Calculated properties

Task: estimate the r2SCAN+rVV10 result for a neutral Sb atom on Si's site in H-saturated Si(001)-(2×1) with in-plane strain εxx = εyy = −1.5% (cell area 2.29 nm²) (remark: this method missed its lab check; a state is metallic, and so sensitive to the k-mesh).
Answer: segregation energy from the ninth atomic layer to the top atomic layer (negative if favourable) 0.34 eV, segregation energy from the ninth atomic layer to the second atomic layer (negative if favourable) -0.01 eV, segregation energy from the ninth atomic layer to the third atomic layer (between the dimer rows) (negative if favourable) -0.02 eV, segregation energy from the ninth atomic layer to the third atomic layer (under a dimer row) (negative if favourable) 0.10 eV, segregation energy from the ninth atomic layer to the fourth atomic layer (between the dimer rows) (negative if favourable) -0.07 eV and segregation energy from the ninth atomic layer to the fourth atomic layer (under a dimer row) (negative if favourable) 0.14 eV